Computed values

Rh2Cu3 (R-3m, No. 166), biaxially strained by +1% in the (0001) plane by HSE06 hybrid DFT → electronic density of states near the Fermi level (within about 0.2 eV) 0.579 states/eV per atom, strain-induced change in total energy 2.643 meV per atom, mean in-plane stress σ_∥ (positive = tensile) 3.262 GPa
Nb2Pd (I4/mcm, No. 140), biaxially strained by -0.8% in the (001) plane by r2SCAN meta-GGA → electronic density of states near the Fermi level (within about 0.2 eV) 1.034 states/eV per atom, strain-induced change in total energy 2.407 meV per atom, mean in-plane stress σ_∥ (positive = tensile) -2.962 GPa
W2S (P4/nmm, No. 129) by rev-vdW-DF2 → electronic density of states near the Fermi level (within about 0.2 eV) 0.575 states/eV per atom
La3AuIn2 (P4/mmm, No. 123) by vdW-DF2 → electronic density of states near the Fermi level (within about 0.2 eV) 1.069 states/eV per atom
SrIrGa3 (I4mm, No. 107) by DFT-LDA → electronic density of states near the Fermi level (within about 0.2 eV) 0.483 states/eV per atom
SnCdS2 (P4/mmm, No. 123) by HSE06 hybrid DFT → electronic density of states near the Fermi level (within about 0.2 eV) 0.116 states/eV per atom
SrCaBr2 (R-3m) by DFT-LDA → electronic density of states near the Fermi level (within about 0.2 eV) 0.536 states/eV per atom, average band velocity magnitude at E_F 3.763 10⁵ m/s, stiffness matrix element C11 29.89 GPa, stiffness matrix element C12 15.58 GPa, stiffness matrix element C13 13.46 GPa, stiffness matrix element C33 54.78 GPa
FeCoAl2 (Fm-3m), at 10 GPa by MS2 → electronic density of states near the Fermi level (within about 0.2 eV) 0.406 states/eV per atom, average band velocity magnitude at E_F 5.047 10⁵ m/s
Hf2SnSb3 (P-4m2, No. 115), biaxially strained by +2.25% in the (100) plane by HISS → electronic density of states near the Fermi level (within about 0.2 eV) 0.303 states/eV per atom, strain-induced change in total energy 11.84 meV per atom, mean in-plane stress σ_∥ (positive = tensile) 3.472 GPa
Cu5Sn (F-43m, No. 216) by MS-B86bl → electronic density of states near the Fermi level (within about 0.2 eV) 0.406 states/eV per atom
Zr3SSe3Te2 (P3m1, No. 156) by r²SCAN+D3(BJ) → electronic density of states near the Fermi level (within about 0.2 eV) 0.180 states/eV per atom
ScPt6In (P4/mmm, No. 123) by WC → electronic density of states near the Fermi level (within about 0.2 eV) 0.678 states/eV per atom
Ti2NiAu (P4mm, No. 99) by DFT-LDA → electronic density of states near the Fermi level (within about 0.2 eV) 0.732 states/eV per atom, average band velocity magnitude at E_F 2.996 10⁵ m/s, G_Hill 73.53 GPa, Young's modulus (Voigt–Reuss–Hill average) 194.9 GPa, stiffness matrix element C11 243.9 GPa, stiffness matrix element C12 160.2 GPa
Y3Au2Ga (P4/mmm, No. 123), +0.75% axial strain in the [100] direction by r²SCAN+SOC → electronic density of states near the Fermi level (within about 0.2 eV) 0.524 states/eV per atom, strain-induced change in total energy 0.385 meV per atom, σ_uniaxial (tensile > 0) 0.528 GPa
ZrTiGe (I4/mmm, No. 139) by HSE12s → electronic density of states near the Fermi level (within about 0.2 eV) 0.835 states/eV per atom
Sr2Pt2Al (Immm, No. 71) by r2SCAN meta-GGA → electronic density of states near the Fermi level (within about 0.2 eV) 0.395 states/eV per atom, direction-averaged Drude plasma frequency 3.968 eV, orientation-averaged ρλ product 21.30 10⁻¹⁶ Ω m²